Task: estimate the r2SCAN+rVV10 result for the reaction O-H* + AlMe3 → O-AlMe2* + CH4 (first ligand exchange) on hydroxyl-terminated β-Ga₂O₃(010), 5.8 terminal OH and 5.8 bridging OH per nm² (1.37 nm² cell) (remark: this method missed its lab check on barriers).
Answer: activation barrier relative to the adsorbed state 0.51 eV, ΔE‡ measured from the infinitely separated reactants -1.06 eV and ΔE‡_rev (adsorbed products) 2.24 eV

Q: What does r2SCAN+rVV10 give for the reaction Ge-H* + Ta(NMe2)5 → Ge-Ta(NMe2)4* + HNMe2 (ligand exchange on a hydrogen-ended surface) on 2×1-reconstructed Ge(100) with each dimer atom terminated by one H (1.28 nm² cell) (remark: not checked against measurements)?
A: The adsorption energy before reaction (negative if bound) is -0.83 eV and the energy of reaction between isolated reactants and isolated products is -0.60 eV.

Task: estimate the HSE06 hybrid DFT result for a substitutional I impurity at the S site (I_S) in ordered GeSe₀.₇₅S₀.₂₅ (space group P1̄, No. 2) (an ordered alloy) (remark: a further charge may be stable; this method missed its lab check).
Answer: most positive thermodynamically stable charge state 1 e and lowest thermodynamically stable charge state 0.00 e

Task: estimate the RPBE result for a perfect crystal of WC-type TaN (pulled normal to (0001) at 0 K with the lateral lattice held and no shear, in its smallest cell, which allows no slip) (remark: not checked against measurements).
Answer: ideal tensile strength σ_max (peak normal stress) 100.7 GPa

Q: What does ωB97X-D3(BJ) give for the prereaction complex for gas-phase formation of Zr(OH)₃F and HF from Zr(OH)₂F₂ and H₂O by protonolysis (singlet)?
A: The ΔS(298 K, 1 bar) relative to separated reactants is -140.3 J/(mol K) and the sum of Hirshfeld charges on the atoms of the first reactant is -0.20 e.

Q: What does LAK on r2SCAN geometries give for an O atom (bonded to 2 In and 1 Zn; to 2 In and 2 Zn without the defect; 2.23 Å from the defect) at an O vacancy (charge +2; the missing O was bonded to 2 In and 1 Ga; nearest metals In at 2.3 Å, In at 2.3 Å, Ga at 3.2 Å, Ga at 3.3 Å and Ga at 3.3 Å) in amorphous In-Ga-Zn oxide (In:Ga:Zn = 1:1:2) (remark: such values missed their lab check; a learned potential made the glass; includes a lasting rearrangement of the glass)?
A: The ¹⁷O C_Q is 5.86 MHz.

Q: What does r2SCAN+rVV10 give for HfO₂ (polar orthorhombic Pca2₁) doped with Sc on 6.25% of the cation sublattice and charge-balanced by vacancies on 1.56% of O sites ((001) film at +2% biaxial strain, one quasi-random Hf30Sc2O63 cell, uniform polarization reversal through the tetragonal structure) (remark: the tetragonal structure is no minimum here, so the path may pass by others)?
A: The transition-state cell volume normalized per cation site is 34.18 Å^3 and the computed band-gap energy (at the transition state) is 4.41 eV.

Task: estimate the LAK on r2SCAN geometries result for an O atom (bonded to 2 In and 2 Zn; 3.93 Å from the defect) at an O vacancy with one H 2.0 Å away (charge -1; as H on metal; the missing O was bonded to 3 In and 1 Zn; the metals nearest to the vacant site are Zn at 1.5 Å, In at 2.0 Å, In at 2.3 Å, In at 2.8 Å and In at 3.0 Å) in non-crystalline In-Zn oxide of metal composition In:Zn = 1:1 (remark: such values missed their lab check; a learned potential made the glass; it may ionize in a larger cell; metals trap two of the electrons, and in HSE06 such forms are almost never as stable as charge +1).
Answer: ¹⁷O C_Q 2.55 MHz

Q: What does LAK on r2SCAN geometries give for an O atom (neighbours In at 2.03 Å (which has 5 O), In at 2.12 Å (5 O), In at 2.16 Å (5 O); 2.71 Å from the defect) at an O vacancy holding one H (charge +1; as H on metal; the missing O was bonded to 3 In; nearest metals In at 2.1 Å, In at 2.3 Å, In at 2.5 Å, In at 3.1 Å and In at 3.2 Å) in amorphous mixed oxide of indium, gallium and zinc in the atomic proportions 4:1:1 (remark: such values missed their lab check; a learned potential made the glass)?
A: The ¹⁷O C_Q is 4.84 MHz and the EFG asymmetry parameter η is 0.47.

Task: estimate the ωB97X-D3(BJ) result for the gas-phase ligand-exchange reaction Mo(N(CH₃)₂)4 + AlH₃ → MoH(N(CH₃)₂)3 + AlH₂(N(CH₃)₂).
Answer: new Mo–H bond length in the first product 1.69 angstrom, Mayer bond order of the first product's new molybdenum–hydrogen bond 0.92, Mo Hirshfeld charge (first product) 0.62 e, r(Al–N) for the bond formed in the second product 1.77 angstrom, Mayer bond order (MBO) of the newly formed Al–N bond in the second product 1.20 and Hirshfeld charge on Al in the second product 0.49 e

Task: estimate the TASK on r2SCAN+rVV10 geometries result for a Pca2_1 Hf₀.₅Zr₀.₅O₂(111) ferroelectric capacitor with Ir(111) electrodes under short-circuit boundary conditions (6 cation planes thick, ordered alloy, fcc Ir strained to fit the film, abrupt single-domain model, polarization counted from cubic fluorite, with 1/2 N added for each outermost cation at its top interface, polarized away from the top interface) (remark: not checked against measurements).
Answer: change in conduction band offset at the top electrode relative to the stoichiometric interface 0.77 eV

Task: estimate the LC-ωPBE-D3(BJ)/SMD//B3LYP-D4 result for the oxidation of the Ge–Si bond in Ge(OH)₃-SiH₃ (a cluster model of SiGe) by aqueous H₂O₂ in the presence of HF (3 further explicit waters, etchant at 1 mol/L, its parts already together, multistep oxidation) (remark: this method missed its lab check; the change with temperature is unreliable; ωB97M-V's barriers for Ge and SiGe are far above those from measured etch rates).
Answer: log10(k_Eyring/s⁻¹) per bond at 80 °C with 1 mol/L pre-associated etchant -3.3

Q: What does r2SCAN meta-GGA give for α-Ga₂O₃:Nb (R-3c) with Nb_Ga on 3.12% of Ga sites, 1.3×10²¹ cm⁻³ (periodic array of neutral dopants, at the undoped r2SCAN lattice, no spin-orbit coupling) (remark: the same calculation in HSE06 missed its lab check; dopant states pin the Fermi level, so the carrier count is an estimate)?
A: The c-axis optical effective mass of the undoped host at the same electron density in the rigid-band approximation is 0.308 mₑ and the optical effective mass perpendicular to the c axis (undoped host, rigid bands, same electron concentration) is 0.299 mₑ.

Q: What does ωB97M-V/C-PCM//B3LYP-D4 give for the cleavage by aqueous HCl of the Ge–N bond in a GeF₃-NH₂ cluster modeling the oxidized surface of germanium nitride (3 further explicit waters, etchant at 1 mol/L, its parts already together, associative path) (remark: this method missed its lab check)?
A: The relative Gibbs energy of the pre-reactive complex (25 °C, separated reactants as zero) is 34.3 kJ/mol, the ΔG for forming the first intermediate, an adduct, from the separate reactants at 25 °C is -14.9 kJ/mol, the Gibbs energy ΔG of the 2nd intermediate (addition complex) relative to the infinitely separated reactants at 25 °C is -49.0 kJ/mol, the free energy of the Ge–O bond-forming transition state TS3 relative to the isolated reactants at 25 °C is -49.1 kJ/mol, the relative free energy ΔG of the adduct INT3 at 25 °C with the separated reactants as reference is -95.8 kJ/mol and the ΔG(TS4) relative to reactants at infinite separation, Ge-N breaks, 3 H transfers, 25 °C is -5.6 kJ/mol.

Q: What does r2SCAN meta-GGA give for the bcc Mo Σ5 (310)[001] symmetrical tilt grain boundary containing Zn (1.27 solute atoms per nm²) (remark: this method missed its lab check)?
A: The most negative segregation energy among the sites, from the most stable site in bulk Mo (negative = attractive) is -0.36 eV.

Q: What does r2SCAN on HSE06 geometries give for B on Mg's site next to N on O's site in MgO (space group Fm-3m) (charge -1, spin 1/2, about Cs symmetry, nucleus: O with 6 Mg at 2.02 to 2.12 Å, 4.02 Å from the atom with the most spin) (remark: this charge is never the stable one)?
A: The eQV_zz/h at the ¹⁷O nucleus is 0.38 MHz and the N↑ − N↓ in the atom's Voronoi cell is 0.004 electrons.

Task: estimate the LAK on r2SCAN geometries result for an O atom (bonded to 1 Ga and 2 Zn; 3.70 Å from the defect) at an O vacancy holding one H (charge +1; as H on metal; the missing O was bonded to 2 Ga and 1 Zn; nearest metals Zn at 1.9 Å, Ga at 2.0 Å, Ga at 2.4 Å, Zn at 3.2 Å and Ga at 3.3 Å) in amorphous Ga-Zn oxide (Ga:Zn = 1:2) (remark: such values missed their lab check; a learned potential made the glass).
Answer: ¹⁷O C_Q 4.83 MHz

Task: estimate the HISS result for Si-O• near SiO₂/Si(001) (model 3) (5.3 Å into the amorphous SiO2 from interface 1, total charge 0, reaction: O-H + H′2 → O-H′ + HH′) (remark: one path at one site in one model; the same calculation in HSE06 missed its lab check).
Answer: ΔE_IS relative to a lone neutral passivated DB and H₂ gas 0.12 eV and energy at the top of the reaction barrier, taking the isolated uncharged passivated site plus H₂ in vacuum as zero 3.15 eV

Task: estimate the r2SCAN+rVV10 with PBEsol's Born charges and ε∞ result for a (101) superlattice of rutile TiO2 and SnO2 (3 and 1 cation planes in turn, stress-free, space group Pc, the ideal rutile cell's axes, single domain at 0 K and fixed strain) (remark: this method missed its lab check; the rutile cell can't hold a distortion that may lower it; a very soft mode makes the permittivity uncertain normal to the layers; functionals disagree on whether it's polar; undoped rutile TiO2 comes out much too soft).
Answer: directionally averaged static relative permittivity ε_r 264, static dielectric constant along the stacking direction 44.9, ε_s along a 424, static permittivity in the b direction 100 and static relative permittivity along the c axis 266

Task: estimate the r2SCAN + harmonic transition-state theory result for vacant O site near the junction of GeO₂ with the (001) surface of Ge (1.9 Å into the amorphous GeO2 from interface 1, total charge 0, reaction: Ge-Ge + HF → Ge-F + H-Ge) (remark: one path at one site in one model; an end point may not be fully relaxed; the products have a lower arrangement; only H's modes are counted; no tunnelling; not checked against measurements).
Answer: factor by which the reverse reaction is faster with hydrogen than with deuterium at 125 °C 2.6 and factor by which the reverse reaction is faster with hydrogen than with deuterium at 400 °C 1.9

Task: estimate the LDA on r2SCAN+rVV10 geometries result for (0001)-oriented wurtzite Zn₀.₆₇Mg₀.₃₃O between shorted (110)-oriented molybdenum electrodes (8 cation planes thick, ordered alloy with zigzag chains of the rarer cation, bcc Mo strained to fit the film, single domain) (remark: the same calculation in r2SCAN+rVV10 missed its lab check; the electrode is strained by up to 5.3%; an interface reacted; carriers spilled into the film in r2SCAN+rVV10, so barriers and fields reflect a pinned band edge, not the interface; includes any change in the interface's bonding).
Answer: n-type SBH difference between polarization states (away from minus toward the electrode) -0.51 eV

Q: What does r2SCAN meta-GGA give for wurtzite GaN with Cr on 8.33% of the cation sites (stress-free, one quasi-random Ga44Cr4N48 cell, lowest unconstrained path found for polarization reversal in 48 formula units) (remark: not checked against measurements)?
A: The ferroelectric switching barrier is 105.4 meV per formula unit.

Task: estimate the transition-state theory on RPBE//r2SCAN+rVV10 result for the reaction MoCl5 → MoCl4* + Cl* (dissociative adsorption) on clean Pt(111) (1.07 nm² cell) (remark: r2SCAN+rVV10 missed its lab check on barriers; its electronic state is in doubt).
Answer: log10 of the rate constant in s⁻¹ from the adsorbed state at 100 °C 11.9

Q: What does HSE06-D3(BJ)//r2SCAN+rVV10 with a ωB97M-V cluster correction give for the etch step (*O)SiF3 + HCl(g) + H2O(g) → *OH + H2O(g) + SiClF3(g) (HCl breaking the last Si-O back bond, with H2O as the proton's relay; once the site has reacted with 2 HF) on α-cristobalite SiO₂(101) surface with 4.9 single silanols/nm² (1.63 nm² cell) (remark: not checked against measurements; a proton is already shared or passed in the adsorbed state)?
A: The pre-reaction coadsorption energy of the two molecules (negative values indicate binding) is -1.03 eV.